DFT results

Al0.75Sc0.25N with 6.25% cation-site Si doping compensated by 2.08% cation-site vacancies in the layered-hexagonal (h-BN-type) phase, layers held planar, pinned to the wurtzite polymorph's (0001) surface mesh, biaxial in-plane strain of +1%, cation disorder from a single Al32Sc12Si3N48 SQS / PBEsol (remark: not checked against measurements) / lattice constant a 3.251 Å / lattice constant c 4.422 Å
Sr/Ti co-substituted AlN in the layered hexagonal phase, kept flat, with cation-site fractions of 8.33% and 8.33%, respectively, fully relaxed, single Al40Sr4Ti4N48 SQS / r²SCAN (remark: not checked against measurements) / lattice constant a 3.384 Å / lattice constant c 4.310 Å
SrTiO3 (perovskite, 8 f.u. cell, 4 Ba in place of Sr, 4 Zr in place of Ti), single SQS, zero stress, space group P1, pseudocubic axes with a ≤ b ≤ c / PBEsol (remark: not checked against measurements) / lattice constant a 4.029 Å / lattice constant b 4.055 Å / lattice constant c 4.060 Å / volume per formula unit 66.32 Å³ / mean bond angle at the anions that join octahedra 167.2 degrees / largest deviation of a cell angle from 90° 0.1 degrees
perovskite BaZrO3 with 1 Mg for Ba in 8 formula units, stress-free, space group Amm2, pseudocubic axes a ≤ b ≤ c / r²SCAN+rVV10 (remark: not checked against measurements) / lattice constant a 4.151 Å / lattice constant b 4.191 Å / lattice constant c 4.191 Å / volume per formula unit 72.91 Å³ / mean bond angle at the anions that join octahedra 166.8 degrees / largest deviation of a cell angle from 90° 0.7 degrees
CaTiO3 perovskite with combined La_Ca and K_Ca substitution (1 and 1 per 8 f.u.), lowest arrangement found, stress-free, space group R3, pseudocubic axes a ≤ b ≤ c / PBEsol (remark: not checked against measurements) / lattice constant a 3.839 Å / lattice constant b 3.839 Å / lattice constant c 3.839 Å / volume per formula unit 56.58 Å³
anatase TiO2 with 1 Zn for Ti and 2 Ta for Ti in 16 formula units, lowest arrangement found, stress-free, space group P-4m2, the ideal anatase cell's axes a ≤ b / PBEsol (remark: not checked against measurements) / lattice constant a 3.782 Å / lattice constant b 3.782 Å / lattice constant c 9.716 Å / volume per formula unit 34.75 Å³
NaCl-type Al0.67Sc0.33N with silicon substituting for 4.17% of the cations and carbon for 4.17% of the anions, fully relaxed, single Al30Sc16Si2C2N46 SQS / LDA (remark: not checked against measurements) / lattice constant a 4.177 Å
layered hexagonal (held flat) AlN with Mg on 25% of the cation sites and Ge on 25% of the cation sites, stress-free, one quasi-random Al24Mg12Ge12N48 cell / LDA (remark: not checked against measurements) / lattice constant a 3.339 Å / lattice constant c 4.233 Å